Crystal, Space group, System, Functional, Result
BaCa2Mg2Sn2, R-3m, "Pb substituting for Mg, 1 in 8", mTASK, density of states within about 0.4 eV of the Fermi level 0.141 states/eV per atom
TaSn3S8, P-3m1, "Se substituting for S (site 4 of 4), 1 in 24", optB88-vdW, density of states within about 0.4 eV of the Fermi level 0.199 states/eV per atom
trigonal Al2Hf3Nb, P-3m1, "vanadium at the Hf position (11-fold site), 1 of 18 replaced", DFT-PBEsol, density of states within about 0.4 eV of the Fermi level 0.772 states/eV per atom
ZrPtSe2Te2, P3m1, "P substituting for Se (next to 3 Zr), 1 in 8", DFT (LDA), density of states within about 0.4 eV of the Fermi level 0.232 states/eV per atom
NiAs-type aluminum arsenide, -, "Cr at the Al position (Cr_Al), 1 of 18 replaced", revTPSS, density of states within about 0.4 eV of the Fermi level 0.201 states/eV per atom; spin polarisation near the Fermi level 8.66 %; net spin moment of the cell 2.866 μB; largest spin moment on one atom 2.927 μB
tetragonal AgAu2Sn, P4/mmm, "neutral Au-site vacancy (V_Au), 32 atoms per supercell", DFT-HSE06, density of states within about 0.4 eV of the Fermi level 0.279 states/eV per atom
cubic BaCu3S3, Pm-3n, "neutral Cu on the S site (Cu_S), 28 atoms per supercell", DFT-PBEsol, density of states within about 0.4 eV of the Fermi level 0.303 states/eV per atom
Ti5Ge3, Fmmm, "neutral Ge vacancy (10-fold site), 32-atom cell", DFT-PBEsol, density of states within about 0.4 eV of the Fermi level 1.094 states/eV per atom
ScCoTiSi2, C2/m, "neutral Ti-on-Si antisite (3-fold site), 30-atom cell", DFT-PBEsol, density of states within about 0.4 eV of the Fermi level 0.709 states/eV per atom
epsilon-iron carbide, -, -, N12, density of states within about 0.4 eV of the Fermi level 0.880 states/eV per atom; spin polarisation near the Fermi level -34.63 %; largest spin moment on one atom 1.934 μB
tetragonal AuCuSn, I4/mmm, -, AM05, density of states within about 0.4 eV of the Fermi level 0.305 states/eV per atom
NiAs-type aluminum phosphide, P63/mmc, "Se at the Al position (Se_Al), 1 of 18 replaced", MS-PBEl, density of states within about 0.4 eV of the Fermi level 0.089 states/eV per atom